Relaxed structures from a DFT study of these cases:
- an In vacancy with added 3 H near the interface of amorphous HfO2 on amorphous In2O3
- an In vacancy near the interface of amorphous HfO2 on amorphous In2O3

They can include metastable forms and reference structures, such as a clean host or a free molecule. Learned potentials proposed many of the starting structures, and made any amorphous part.

A periodic cell (H3Hf40In51O158), relaxed in r2SCAN:
252
Lattice="11 0 0 0 11 0 0 0 26.2338" pbc="T T T"
O 10.873 9.492 0.006
O 9.528 7.137 0.231
Hf 7.716 8.149 0.191
O 5.877 9.448 0.186
Hf 5.612 5.436 0.329
O 0.027 4.581 0.39
In 1.849 5.705 0.503
O 3.95 6.439 0.549
In 9.846 0.244 0.641
O 1.064 0.826 0.572
O 7.734 0.871 0.753
O 2.731 3.68 0.999
O 2.822 9.645 1.114
In 5.736 0.3 1.386
In 0.766 2.928 1.421
In 4.402 8.293 1.459
O 3.792 1.262 1.615
O 6.543 7.174 1.67
O 8.642 9.3 1.68
O 9.888 2.004 1.91
In 10.704 8.293 1.887
O 1.477 7.194 2.037
In 7.903 2.865 2.071
O 5.656 4.494 2.084
In 2.111 0.132 2.441
O 6.134 1.894 2.715
In 4.226 3.015 2.741
O 1 4.72 2.938
O 8.311 4.769 2.896
O 5.495 9.88 3.003
O 0.197 10.148 3.032
O 1.353 1.941 3.271
In 7.418 9.072 3.319
In 6.541 5.864 3.42
O 4.26 7.355 3.379
In 10.143 5.305 3.665
In 2.36 6.38 3.728
O 10.008 7.432 3.743
In 10.288 1.478 3.929
O 8.262 2.072 4.182
O 3.543 4.459 4.177
O 2.645 10.574 4.497
O 7.131 7.488 4.586
In 6.39 0.964 4.674
O 4.388 1.964 4.711
In 1.622 3.565 4.66
In 4.178 9.012 4.714
O 10.458 3.443 4.867
O 7.889 10.393 4.861
In 0.773 9.59 5.013
O 2.216 8.031 5.179
O 6.471 4.846 5.339
O 1.357 5.558 5.582
In 8.978 7.552 5.64
O 10.705 0.492 5.681
In 8.346 3.532 5.715
O 9.223 5.515 5.752
In 4.803 3.635 5.901
O 5.117 10.581 5.94
In 3.263 0.797 6.199
O 6.721 2.293 6.38
O 1.901 2.49 6.382
O 4.67 7.84 6.47
O 10.315 8.939 6.457
In 8.99 10.621 6.636
In 6.128 6.312 6.852
In 2.711 6.732 6.898
In 10.878 4.948 7.013
O 4.292 5.213 7.224
O 7.514 7.926 7.277
In 0.398 1.644 7.541
O 4.231 2.327 7.593
O 9.681 3.226 7.55
O 1.868 10.932 7.635
In 5.704 9.305 7.672
O 7.417 10.69 8.027
In 6.011 1.311 8.122
O 1.714 4.993 8.176
O 10.407 6.555 8.229
O 10.127 0.218 8.379
O 1.822 7.839 8.391
O 7.349 5.427 8.521
In 0.504 9.423 8.581
In 3.153 3.675 8.746
O 4.631 10.798 8.692
In 8.656 7.238 8.938
O 5.349 7.738 9.194
O 1.584 2.214 9.335
In 8.609 3.723 9.43
In 2.874 0.411 9.635
O 6.917 2.413 9.551
H 4.441 7.786 9.561
In 1.068 6.215 9.705
O 9.621 9.036 9.691
In 8.632 0.026 9.968
In 6.098 5.945 10.139
O 4.524 4.408 10.171
O 10.379 4.56 10.227
O 1.549 10.021 10.427
H 6.321 9.596 10.466
O 9.398 1.926 10.668
O 6.633 10.471 10.734
O 2.902 6.998 10.836
O 7.924 7.137 10.896
In 0.387 2.834 11.023
O 3.76 1.642 11.126
In 5.551 2.792 11.165
O 0.238 7.19 11.331
O 7.428 4.348 11.351
O 1.748 4.546 11.509
In 9.498 8.328 11.737
In 1.908 8.526 11.826
In 3.631 5.429 12.004
O 5.53 6.321 12.054
O 8.81 10.308 12.15
In 8.435 2.811 12.421
O 6.686 1.703 12.485
In 0.078 5.503 12.592
O 0.969 1.601 12.717
In 7.451 5.969 12.832
O 10.259 3.694 12.928
In 6.804 10.745 12.87
In 2.955 2.272 13.024
O 4.563 3.643 13.042
O 0.128 9.001 13.213
O 9.327 6.828 13.323
O 3.171 8.837 13.476
O 6.082 8.943 13.573
In 10.076 10.741 13.742
O 9.225 1.626 13.993
O 1.691 3.792 14.215
O 3.878 5.935 14.176
H 6.834 8.733 14.152
O 7.271 3.842 14.257
O 3.663 0.882 14.436
O 0.746 6.299 14.45
Hf 0.165 2.572 14.572
In 2.195 10.302 14.642
O 6.44 6.353 14.653
Hf 4.546 7.895 14.778
Hf 5.345 4.388 14.863
O 8.905 9.254 14.933
Hf 10.43 7.784 14.972
O 6.921 0.414 15.074
O 0.503 0.468 15.104
Hf 7.905 2.305 15.54
Hf 2.308 5.407 15.456
O 9.75 3.641 15.652
O 1.041 8.754 15.681
O 3.587 3.859 15.94
O 3.736 9.715 16.016
Hf 4.886 0.605 16.106
O 5.868 2.623 16.168
O 9.224 6.513 16.222
O 5.949 8.357 16.16
O 3.25 7.131 16.251
O 9.151 0.994 16.522
O 0.946 2.39 16.552
Hf 7.136 6.898 16.592
Hf 8.154 10.241 16.602
O 5.708 5.35 16.753
Hf 9.404 4.714 17.263
O 1.648 5.034 17.323
Hf 2.283 8.571 17.298
O 10.141 9.826 17.272
Hf 0.081 0.724 17.441
O 8.013 3.25 17.436
O 6.18 10.707 17.395
O 3.661 1.181 17.556
Hf 2.553 3.091 17.634
O 7.998 8.446 17.761
O 1.609 10.433 17.851
Hf 6.239 3.981 18.036
O 0.662 7.487 18.081
O 7.661 5.626 18.276
O 4.397 3.417 18.552
O 10.583 4.45 18.794
O 8.26 10.623 18.812
Hf 10.034 8.593 18.868
O 1.496 1.665 18.957
O 10.077 1.567 19.054
O 3.221 9.023 19.123
Hf 6.5 9.715 19.098
Hf 2.927 0.153 19.345
Hf 1.197 5.825 19.329
O 5.871 7.817 19.315
O 3.141 6.242 19.546
O 2.113 3.897 19.606
O 9.035 7.205 19.93
O 4.944 10.765 19.89
Hf 0.227 2.934 20.131
O 6.113 4.476 20.094
Hf 7.144 6.411 20.236
O 10.433 9.937 20.274
Hf 8.895 0.638 20.43
Hf 4.07 3.672 20.517
Hf 4.021 7.661 20.459
O 7.166 1.829 20.618
O 0.47 7.48 20.569
O 3.651 1.715 20.786
O 7.124 10.224 21.071
O 0.291 4.941 21.164
O 1.924 10.747 21.172
O 9.565 2.508 21.346
O 8.429 5.129 21.302
O 5.468 6.686 21.495
Hf 5.604 0.786 21.552
Hf 0.841 9.118 21.727
Hf 9.889 6.538 21.828
Hf 7.43 3.502 21.853
O 1.084 2.489 21.983
O 3.177 4.726 21.977
O 7.793 7.581 22.014
O 2.771 8.07 21.983
O 5.343 2.865 22.169
O 9.277 0.143 22.388
O 10.005 8.534 22.628
O 4.232 10.925 22.725
Hf 2.455 1.069 22.815
Hf 8.029 9.562 22.868
Hf 1.301 4.453 23.009
O 6.443 4.799 23.196
O 0.67 6.489 23.164
Hf 10.211 1.795 23.287
Hf 6.453 6.819 23.381
O 6.757 0.333 23.523
O 8.187 2.772 23.523
Hf 4.424 4.39 23.608
O 6.148 8.841 23.622
O 0.79 0.601 23.783
O 2.976 2.817 23.82
O 1.165 9.056 23.792
O 9.243 6.281 23.893
O 4.534 6.438 23.936
O 10.733 3.674 23.992
Hf 2.621 7.321 23.955
O 2.48 5.236 24.506
Hf 5.025 10.306 24.533
Hf 10.474 7.884 24.664
O 8.585 9.018 24.787
O 3.121 0.42 24.874
O 3.53 8.906 24.876
O 9.363 1.141 25.038
Hf 7.43 1.772 25.118
In 9.404 4.776 25.362
O 6.883 6.552 25.415
O 4.974 3.873 25.495
O 5.478 1.125 25.608
O 1.304 7.41 25.576
Hf 1.804 10.041 25.579
In 3.532 2.229 25.89
O 7.821 3.609 26.191

A periodic cell (H3Hf40In51O158), relaxed in r2SCAN:
252
Lattice="11 0 0 0 11 0 0 0 26.2338" pbc="T T T"
O 10.912 9.527 0.023
Hf 5.37 5.537 0.162
O 5.876 9.523 0.222
O 0.022 4.611 0.341
O 9.541 7.219 0.285
Hf 7.75 8.25 0.261
O 1.111 0.887 0.536
In 9.849 0.267 0.641
O 3.822 6.612 0.673
O 7.744 0.924 0.75
In 1.739 5.807 0.779
O 2.753 3.765 0.968
O 2.845 9.737 1.123
In 5.754 0.418 1.381
In 0.782 2.958 1.366
O 3.816 1.361 1.587
In 4.433 8.437 1.573
O 8.697 9.435 1.715
O 9.932 2.025 1.873
O 5.648 4.733 1.949
O 6.611 7.543 1.911
In 7.969 2.92 1.997
In 10.671 8.433 1.983
O 1.446 7.38 2.222
In 2.154 0.219 2.445
O 6.126 2.117 2.647
In 4.242 3.216 2.643
O 8.402 4.848 2.74
O 1.026 4.821 2.821
O 5.619 10.198 3.145
O 0.212 10.279 3.082
O 1.375 2.022 3.244
In 6.702 5.932 3.332
In 7.433 9.09 3.39
O 4.252 7.69 3.533
In 10.189 5.385 3.623
O 9.931 7.509 3.795
In 10.321 1.518 3.919
In 2.432 6.593 3.872
O 8.296 2.139 4.096
O 3.559 4.695 4.082
In 6.35 1.025 4.522
O 2.631 10.666 4.505
O 4.207 2.202 4.592
In 1.715 3.664 4.57
O 7.161 7.5 4.736
O 10.547 3.509 4.802
O 7.915 10.498 4.827
In 4.226 9.233 4.98
In 0.793 9.681 5.062
O 6.487 4.911 5.204
O 2.262 8.166 5.413
In 8.313 3.56 5.646
O 9.233 5.465 5.649
O 1.403 5.633 5.552
O 10.681 0.536 5.701
In 4.826 3.76 5.84
In 9.079 7.49 5.82
O 5.046 10.976 5.962
In 3.138 1.011 6.106
O 6.644 2.393 6.23
O 1.755 2.637 6.418
O 10.364 8.985 6.487
In 6.116 6.555 6.558
In 8.955 10.597 6.62
O 4.733 8.154 6.752
In 10.939 4.791 6.864
O 4.382 5.391 7.095
In 2.743 6.815 7.063
O 4.193 2.404 7.52
O 9.655 3.129 7.461
O 7.566 7.795 7.451
In 0.301 1.596 7.565
O 1.816 10.96 7.623
In 5.884 1.124 7.755
O 7.345 10.595 7.899
O 10.386 6.469 7.957
O 1.739 5.016 8.16
O 10.012 0.172 8.441
O 7.46 5.194 8.484
In 5.805 9.129 8.455
O 1.779 7.777 8.61
In 0.461 9.393 8.573
In 3.017 3.571 8.736
O 4.604 10.81 8.853
In 8.711 6.943 9.01
In 8.54 3.496 9.333
O 6.967 1.902 9.367
O 1.478 2.191 9.376
O 5.165 7.325 9.388
In 2.78 0.366 9.636
O 9.759 8.729 9.602
In 0.818 6.109 9.66
In 8.361 0.148 9.904
In 6.042 5.534 9.939
H 4.349 7.353 10.026
O 10.236 4.615 10.079
O 4.439 4.151 10.168
O 6.808 9.674 10.352
O 1.483 9.999 10.481
H 7.187 8.816 10.638
O 9.376 1.968 10.707
In 5.548 2.371 10.983
In 0.265 2.953 11.027
O 3.259 7.016 11.018
O 7.958 7.203 10.964
O 7.157 3.925 11.089
O 3.647 1.52 11.202
O 0.444 7.118 11.446
O 1.638 4.591 11.468
In 9.754 8.378 11.656
In 2.086 8.505 11.787
O 8.901 10.317 11.934
In 3.583 5.269 12.027
H 6.245 4.91 12.119
O 5.771 5.777 12.068
O 6.801 1.247 12.198
In 8.276 2.805 12.472
O 0.841 1.614 12.722
In 0.058 5.574 12.846
O 10.159 3.755 12.898
In 7.297 7.01 12.959
In 2.892 2.231 13.059
O 4.489 3.571 13.072
In 7.057 10.434 13.119
O 0.257 9.142 13.239
In 10.34 0.005 13.304
O 6.011 8.657 13.258
O 9.389 7.059 13.369
O 3.207 8.95 13.494
O 9.196 1.62 14
O 3.893 6.008 14.131
O 7.125 3.525 14.215
O 1.592 3.889 14.187
O 3.575 0.938 14.538
Hf 0.083 2.647 14.592
O 8.765 9.427 14.614
O 6.495 6.189 14.692
O 0.663 6.401 14.675
Hf 4.575 8.047 14.75
In 2.177 10.328 14.689
Hf 5.345 4.348 14.842
O 6.824 0.388 15.078
O 0.462 0.526 15.108
Hf 10.382 8.081 15.08
Hf 2.337 5.5 15.481
Hf 7.889 2.221 15.626
O 9.654 3.643 15.656
O 1.18 8.783 15.692
O 3.551 3.865 15.903
O 6.201 8.493 15.928
O 3.828 9.716 16.021
Hf 4.864 0.606 16.16
O 9.125 6.546 16.238
O 5.858 2.591 16.282
O 3.334 7.159 16.292
Hf 8.033 10.068 16.441
O 9.094 0.824 16.558
O 0.87 2.447 16.576
Hf 7.091 6.85 16.586
O 5.675 5.312 16.771
O 9.996 9.343 16.86
Hf 9.368 4.752 17.284
O 1.702 5.067 17.346
Hf 0.068 0.754 17.355
Hf 2.264 8.518 17.369
O 8.029 3.232 17.483
O 6.22 10.748 17.451
O 3.61 1.151 17.588
Hf 2.541 3.125 17.632
O 7.827 8.385 17.809
O 1.477 10.389 17.865
Hf 6.232 3.951 18.05
O 0.647 7.499 18.146
O 7.637 5.603 18.301
O 4.375 3.404 18.546
O 10.589 4.464 18.78
Hf 9.889 8.628 18.802
O 8.46 10.403 18.789
O 1.484 1.67 18.929
O 10.074 1.551 19.005
Hf 6.551 9.686 19.102
O 3.168 9.027 19.186
Hf 2.899 0.139 19.36
Hf 1.191 5.838 19.379
O 5.826 7.829 19.386
O 2.109 3.897 19.61
O 3.135 6.277 19.58
O 9.058 7.192 19.909
O 4.944 10.723 19.889
Hf 0.224 2.924 20.111
O 6.088 4.475 20.11
O 10.476 9.885 20.248
Hf 7.125 6.409 20.27
Hf 8.932 0.594 20.4
Hf 4.062 3.639 20.51
Hf 4.021 7.662 20.543
O 7.185 1.789 20.555
O 0.518 7.407 20.694
O 3.637 1.681 20.783
O 7.173 10.219 21.035
O 0.286 4.913 21.18
O 1.923 10.72 21.192
O 9.57 2.478 21.308
O 8.425 5.121 21.296
Hf 5.617 0.753 21.528
O 5.478 6.683 21.6
Hf 7.443 3.466 21.811
Hf 0.839 9.089 21.754
O 3.192 4.72 21.945
Hf 9.884 6.532 21.855
O 1.079 2.457 21.968
O 7.812 7.583 21.995
O 5.361 2.833 22.138
O 2.78 8.014 22.089
O 9.313 0.114 22.348
O 10.01 8.524 22.661
O 4.253 10.891 22.708
Hf 2.476 1.05 22.801
Hf 8.041 9.557 22.877
Hf 1.302 4.439 23.017
O 6.481 4.763 23.203
Hf 10.23 1.761 23.26
O 0.534 6.413 23.291
O 6.775 0.29 23.476
O 8.202 2.715 23.462
Hf 6.614 6.763 23.478
Hf 4.437 4.388 23.564
O 6.189 8.79 23.658
O 0.813 0.562 23.776
O 2.97 2.819 23.79
O 1.169 8.999 23.848
O 9.043 6.308 23.913
O 10.725 3.64 23.975
Hf 2.65 7.304 24.07
O 4.675 6.372 24.185
O 2.542 5.239 24.422
Hf 5.054 10.291 24.531
Hf 10.477 7.885 24.722
O 3.151 0.429 24.84
O 8.6 9.056 24.811
O 3.552 8.914 24.914
O 9.373 1.089 25.001
Hf 7.451 1.764 25.088
In 9.408 4.76 25.312
O 4.954 3.841 25.455
O 5.502 1.13 25.554
O 6.877 6.61 25.595
O 1.3 7.362 25.645
Hf 1.82 10.087 25.581
In 3.516 2.241 25.864
O 7.893 3.551 26.11

A periodic cell (H3Hf40In51O158), relaxed in r2SCAN:
252
Lattice="11 0 0 0 11 0 0 0 26.2338" pbc="T T T"
O 10.896 9.542 0.011
Hf 5.421 5.568 0.234
Hf 7.721 8.258 0.223
O 5.867 9.541 0.201
O 9.522 7.223 0.272
O 10.988 4.639 0.392
O 1.086 0.888 0.542
In 9.832 0.276 0.631
O 7.73 0.932 0.744
In 1.756 5.808 0.714
O 3.835 6.615 0.658
O 2.724 3.769 0.98
O 2.842 9.734 1.112
In 5.735 0.42 1.362
In 0.766 2.958 1.357
O 3.791 1.358 1.581
In 4.424 8.44 1.586
O 8.681 9.427 1.672
O 6.551 7.47 1.823
O 9.91 2.047 1.86
In 10.672 8.411 1.933
In 7.944 2.944 2.009
O 5.604 4.722 2.012
O 1.462 7.373 2.185
In 2.145 0.205 2.439
O 6.112 2.102 2.63
In 4.212 3.184 2.651
O 1.024 4.842 2.857
O 8.293 4.84 2.886
O 5.582 10.135 3.078
O 0.205 10.252 3.051
O 1.361 2.014 3.233
In 7.424 9.097 3.314
In 6.553 5.977 3.413
O 4.274 7.576 3.527
In 10.153 5.387 3.601
In 2.4 6.535 3.839
O 9.935 7.504 3.753
In 10.305 1.505 3.887
O 8.283 2.114 4.074
O 3.54 4.63 4.129
In 6.345 0.991 4.485
O 2.663 10.573 4.462
O 4.244 2.114 4.569
In 1.659 3.648 4.578
O 7.112 7.573 4.677
O 7.949 10.499 4.743
O 10.496 3.512 4.779
In 4.261 9.103 5
In 0.805 9.625 5.012
O 6.426 4.952 5.309
O 2.267 8.108 5.398
O 10.745 0.515 5.642
In 8.285 3.579 5.576
O 1.359 5.618 5.563
O 9.205 5.5 5.678
In 8.966 7.531 5.715
In 4.797 3.685 5.826
O 5.084 10.871 5.919
In 3.166 0.922 6.055
O 6.631 2.378 6.175
O 1.812 2.567 6.354
O 10.359 8.925 6.444
In 9.025 10.614 6.516
O 4.712 7.992 6.784
In 10.866 4.818 6.875
In 6.073 6.344 6.895
In 2.678 6.736 7.037
O 4.253 5.204 7.211
O 9.651 3.09 7.396
O 7.529 7.809 7.418
In 0.369 1.593 7.525
O 4.198 2.306 7.527
O 1.846 10.89 7.552
In 5.923 1.066 7.687
O 7.434 10.588 7.791
O 1.668 4.943 8.133
O 10.361 6.469 8.065
O 10.116 0.126 8.349
In 5.903 9.116 8.39
O 7.419 5.221 8.455
In 0.5 9.323 8.537
In 3.125 3.647 8.675
O 1.818 7.677 8.681
O 4.63 10.727 8.747
In 8.665 7.056 8.994
O 6.999 1.902 9.253
O 1.57 2.177 9.329
In 8.571 3.41 9.264
O 5.331 7.211 9.317
In 2.825 0.351 9.514
O 9.717 8.831 9.642
In 0.744 5.987 9.662
H 4.444 7.294 9.717
In 8.514 10.976 9.793
O 10.297 4.406 10.002
O 4.497 4.22 10.21
In 6.281 5.538 10.175
O 6.866 9.71 10.221
O 1.523 9.989 10.381
O 9.387 1.798 10.661
In 5.613 2.356 10.811
In 0.312 2.82 11.009
O 7.247 3.831 11.038
O 8.002 6.896 10.99
O 3.779 1.411 11.093
O 1.7 4.684 11.362
O 0.454 7.093 11.42
O 3.522 7.22 11.39
In 9.709 8.315 11.674
H 4.278 7.653 11.831
In 1.89 8.617 11.862
In 3.607 5.175 12.079
O 8.729 10.135 12.102
O 6.644 1.2 12.203
In 6.581 10.166 12.209
O 5.827 5.627 12.27
In 8.291 2.64 12.408
H 6.247 4.745 12.358
O 1.039 1.714 12.719
O 10.172 3.686 12.792
In 0.159 5.464 12.84
In 3.059 2.053 12.958
O 4.449 3.547 13.133
In 7.353 6.931 13.061
O 5.859 8.448 13.113
O 0.185 9.143 13.207
O 9.441 7.004 13.388
O 3.135 9.072 13.458
In 9.884 10.72 13.749
O 9.218 1.645 13.991
O 7.079 3.429 14.089
O 1.502 4.043 14.178
O 3.999 6.026 14.19
O 3.619 0.884 14.549
Hf 0.127 2.613 14.539
O 0.831 6.491 14.532
In 2.084 10.382 14.704
O 6.907 5.959 14.809
Hf 4.423 8.106 14.801
Hf 5.403 4.352 14.871
O 8.908 9.284 15.005
O 0.395 0.513 15.072
Hf 10.437 7.87 15.095
O 6.892 0.499 15.315
Hf 2.372 5.463 15.489
Hf 7.886 2.293 15.596
O 9.708 3.707 15.608
O 1.048 8.852 15.758
O 3.55 3.854 15.895
O 6.074 8.347 15.854
O 3.729 9.73 16.026
Hf 4.908 0.643 16.158
O 5.85 2.712 16.278
O 3.247 7.199 16.272
O 9.297 6.605 16.353
O 9.17 0.997 16.529
O 0.946 2.419 16.507
Hf 7.139 6.904 16.617
Hf 8.082 10.272 16.645
O 5.631 5.422 16.786
Hf 9.406 4.74 17.267
O 1.686 5.071 17.34
O 10.106 9.835 17.336
Hf 0.064 0.744 17.424
Hf 2.285 8.604 17.369
O 6.007 10.515 17.421
O 8.009 3.297 17.459
O 3.678 1.221 17.616
Hf 2.543 3.111 17.63
O 7.932 8.483 17.827
O 1.619 10.473 17.856
Hf 6.214 4.043 18.043
O 0.684 7.505 18.111
O 7.65 5.65 18.297
O 4.368 3.489 18.56
O 10.595 4.464 18.786
O 8.131 10.776 18.771
O 1.486 1.701 18.941
Hf 10.04 8.568 18.89
O 10.079 1.579 19.048
O 3.199 9.046 19.194
Hf 6.471 9.71 19.151
Hf 2.923 0.189 19.37
Hf 1.203 5.838 19.358
O 5.829 7.806 19.36
O 2.1 3.918 19.623
O 3.141 6.268 19.587
O 9.033 7.187 19.945
O 4.928 10.786 19.936
Hf 0.22 2.952 20.131
O 6.092 4.518 20.124
Hf 7.124 6.432 20.273
O 10.368 9.935 20.279
Hf 8.875 0.668 20.411
Hf 4.053 3.699 20.525
Hf 4.007 7.67 20.537
O 7.147 1.86 20.63
O 0.465 7.511 20.6
O 3.625 1.743 20.809
O 7.131 10.249 21.089
O 0.286 4.974 21.172
O 1.891 10.766 21.183
O 9.554 2.531 21.329
O 8.416 5.155 21.337
Hf 5.607 0.81 21.579
O 5.463 6.721 21.597
Hf 0.826 9.141 21.768
Hf 7.417 3.524 21.86
Hf 9.872 6.566 21.854
O 1.069 2.51 21.987
O 3.18 4.777 21.974
O 7.794 7.621 22.013
O 2.744 8.055 22.057
O 5.33 2.894 22.185
O 9.277 0.171 22.376
O 9.997 8.562 22.659
O 4.222 10.929 22.722
Hf 2.459 1.095 22.809
Hf 8.034 9.598 22.877
Hf 1.295 4.483 23.023
O 6.457 4.812 23.24
O 0.585 6.486 23.236
Hf 10.213 1.808 23.27
O 6.75 0.351 23.504
O 8.199 2.783 23.506
Hf 6.547 6.822 23.456
Hf 4.419 4.427 23.601
O 6.171 8.846 23.667
O 0.793 0.599 23.768
O 2.956 2.856 23.81
O 1.157 9.046 23.838
O 9.11 6.339 23.914
O 10.725 3.692 23.994
Hf 2.626 7.332 24.044
O 4.617 6.435 24.136
O 2.501 5.268 24.473
Hf 5.029 10.327 24.541
Hf 10.463 7.916 24.71
O 8.594 9.086 24.81
O 3.126 0.464 24.853
O 3.527 8.947 24.893
O 9.365 1.141 25.015
Hf 7.437 1.798 25.103
In 9.392 4.795 25.328
O 4.937 3.908 25.5
O 6.877 6.621 25.54
O 5.476 1.179 25.564
O 1.282 7.397 25.632
Hf 1.809 10.105 25.58
In 3.511 2.274 25.869
O 7.862 3.603 26.147

A periodic cell (H3Hf40In51O158), relaxed in r2SCAN:
252
Lattice="11 0 0 0 11 0 0 0 26.2338" pbc="T T T"
O 10.888 9.538 0.001
Hf 7.708 8.211 0.227
O 5.879 9.523 0.183
Hf 5.495 5.591 0.32
O 9.528 7.21 0.28
O 0 4.623 0.38
O 1.056 0.895 0.553
O 3.853 6.588 0.624
In 9.843 0.277 0.68
O 7.739 0.889 0.745
In 1.781 5.782 0.685
O 2.714 3.752 0.99
O 2.831 9.739 1.101
In 5.731 0.398 1.361
In 0.746 2.958 1.381
O 3.785 1.349 1.587
In 4.398 8.423 1.583
O 6.458 7.313 1.688
O 8.654 9.37 1.682
O 9.867 2.069 1.912
In 10.687 8.373 1.915
In 7.91 3.008 2.052
O 5.625 4.661 2.067
O 1.5 7.358 2.137
In 2.116 0.208 2.436
O 6.118 2.053 2.636
In 4.202 3.166 2.661
O 0.995 4.842 2.863
O 8.267 4.932 2.855
O 5.52 10.053 3.021
O 0.179 10.238 2.99
O 1.332 2.015 3.25
In 7.426 9.211 3.328
In 6.481 6.015 3.461
O 4.279 7.534 3.524
In 10.126 5.398 3.611
In 2.373 6.541 3.833
O 10.055 7.53 3.811
In 10.252 1.599 3.949
O 8.239 2.267 4.146
O 3.537 4.632 4.117
In 6.315 1.08 4.544
O 2.619 10.594 4.459
O 4.249 2.137 4.592
In 1.669 3.66 4.577
O 7.157 7.643 4.583
O 7.922 10.625 4.745
O 10.523 3.558 4.845
In 4.217 9.114 4.971
In 0.726 9.612 4.955
O 2.192 8.135 5.342
O 6.379 5.039 5.393
O 10.686 0.519 5.64
O 1.399 5.63 5.577
In 8.206 3.66 5.703
O 9.187 5.522 5.659
In 8.941 7.542 5.714
In 4.765 3.72 5.852
O 5.062 10.888 5.906
In 3.138 0.917 6.065
O 6.585 2.416 6.264
O 1.798 2.571 6.352
O 10.312 8.962 6.457
In 8.959 10.623 6.555
O 4.578 7.967 6.711
In 10.867 4.829 6.832
In 2.661 6.803 7.032
In 5.957 6.395 7.059
O 4.17 5.164 7.254
O 9.628 3.133 7.446
O 7.523 7.827 7.362
In 0.336 1.621 7.517
O 4.148 2.271 7.565
O 1.802 10.929 7.578
In 5.872 1.052 7.748
O 7.372 10.563 7.864
O 10.314 6.447 8.047
O 1.609 4.937 8.142
O 10.052 0.189 8.355
O 7.444 5.193 8.475
In 0.445 9.373 8.502
In 5.87 9.097 8.608
In 3.103 3.678 8.659
O 1.734 7.712 8.666
O 4.567 10.699 8.766
In 8.621 7.067 8.955
O 5.345 7.16 9.15
O 6.954 1.916 9.323
O 1.533 2.211 9.341
In 8.545 3.459 9.315
In 2.793 0.408 9.533
In 0.697 5.998 9.631
O 9.658 8.864 9.601
In 8.46 0.056 9.812
In 6.208 5.593 10.132
O 4.457 4.226 10.221
O 10.24 4.477 10.153
H 3.832 7.299 10.372
O 6.801 9.863 10.393
O 1.458 10.047 10.368
O 9.357 1.864 10.693
In 5.568 2.418 10.892
In 0.303 2.823 11.024
O 7.962 7.003 10.976
O 7.206 3.916 11.089
O 3.746 1.419 11.164
O 3.353 7.173 11.219
O 1.658 4.67 11.42
O 0.349 7.102 11.368
In 9.644 8.354 11.627
In 1.827 8.574 11.713
In 3.585 5.215 12.058
O 8.794 10.221 12.102
O 5.773 5.73 12.225
O 6.64 1.381 12.347
H 6.229 4.861 12.302
In 8.301 2.754 12.449
In 6.682 10.368 12.398
O 0.982 1.651 12.719
In 0.05 5.491 12.738
O 10.186 3.682 12.876
H 3.987 9.316 12.913
In 2.988 2.147 13.016
In 7.268 7.058 12.992
O 4.495 3.557 13.114
O 0.226 9.088 13.184
O 5.875 8.694 13.298
O 9.364 7.033 13.366
O 3.181 9.004 13.361
In 9.993 10.743 13.709
O 9.213 1.636 13.999
O 3.893 5.992 14.148
O 7.17 3.639 14.21
O 1.62 3.888 14.183
O 3.647 0.858 14.51
O 0.737 6.357 14.511
Hf 0.145 2.585 14.559
O 6.469 6.337 14.758
In 2.159 10.369 14.759
Hf 5.369 4.371 14.868
Hf 4.659 7.942 14.953
Hf 10.44 7.857 15.045
O 8.945 9.293 14.961
O 0.437 0.48 15.087
O 6.927 0.445 15.246
Hf 2.334 5.417 15.459
Hf 7.9 2.264 15.587
O 9.748 3.66 15.639
O 1.14 8.755 15.664
O 3.586 3.864 15.921
O 3.821 9.66 15.953
Hf 4.966 0.634 16.144
O 6.121 8.436 16.15
O 5.863 2.644 16.253
O 9.238 6.525 16.252
O 3.319 7.113 16.317
O 9.181 0.973 16.55
O 0.972 2.379 16.529
Hf 8.136 10.238 16.63
Hf 7.205 6.892 16.682
O 5.739 5.351 16.784
Hf 9.43 4.696 17.278
O 1.667 5.035 17.323
O 10.179 9.785 17.268
Hf 0.096 0.713 17.435
Hf 2.294 8.533 17.354
O 8.041 3.245 17.464
O 6.133 10.667 17.485
O 3.706 1.188 17.593
Hf 2.569 3.088 17.641
O 8.034 8.438 17.827
O 1.68 10.442 17.776
Hf 6.26 3.981 18.066
O 0.672 7.484 18.076
O 7.703 5.613 18.319
O 4.403 3.455 18.56
O 10.611 4.435 18.797
O 8.281 10.629 18.813
O 1.518 1.656 18.949
Hf 10.046 8.597 18.905
O 10.105 1.563 19.054
O 3.219 9.026 19.144
Hf 6.528 9.694 19.157
O 5.88 7.79 19.317
Hf 2.962 0.153 19.352
Hf 1.213 5.819 19.351
O 2.131 3.897 19.611
O 3.142 6.279 19.551
O 9.047 7.208 19.962
O 4.952 10.708 19.961
Hf 0.253 2.926 20.139
O 6.123 4.487 20.124
Hf 7.154 6.413 20.289
O 10.457 9.952 20.286
Hf 8.918 0.647 20.436
Hf 4.094 3.665 20.535
Hf 4.029 7.67 20.503
O 7.183 1.836 20.618
O 0.484 7.499 20.57
O 3.679 1.709 20.782
O 7.17 10.235 21.087
O 0.316 4.952 21.161
O 1.945 10.744 21.179
O 9.592 2.507 21.346
O 8.455 5.13 21.325
O 5.477 6.718 21.543
Hf 5.639 0.783 21.587
Hf 0.864 9.122 21.76
Hf 7.446 3.505 21.867
Hf 9.907 6.549 21.855
O 1.114 2.492 21.981
O 3.216 4.751 21.966
O 7.808 7.589 22.032
O 2.776 8.06 22.025
O 5.364 2.863 22.188
O 9.302 0.152 22.394
O 10.017 8.546 22.646
O 4.245 10.935 22.734
Hf 2.487 1.083 22.814
Hf 8.051 9.578 22.889
Hf 1.332 4.47 23.014
O 6.462 4.82 23.198
O 0.664 6.49 23.178
Hf 10.239 1.793 23.296
Hf 6.5 6.836 23.436
O 6.776 0.345 23.509
O 8.223 2.786 23.527
Hf 4.441 4.423 23.625
O 6.159 8.859 23.629
O 0.822 0.589 23.778
O 2.991 2.847 23.809
O 1.167 9.043 23.829
O 9.219 6.308 23.914
O 10.763 3.678 23.984
O 4.586 6.458 24.047
Hf 2.624 7.326 24.025
O 2.515 5.253 24.479
Hf 5.033 10.32 24.555
Hf 10.472 7.907 24.709
O 8.581 9.041 24.804
O 3.139 0.47 24.869
O 3.521 8.949 24.884
O 9.395 1.138 25.039
Hf 7.459 1.782 25.126
In 9.406 4.765 25.323
O 4.962 3.95 25.528
O 6.905 6.587 25.467
O 5.489 1.184 25.571
O 1.277 7.373 25.614
Hf 1.804 10.113 25.571
In 3.537 2.288 25.877
O 7.869 3.591 26.167
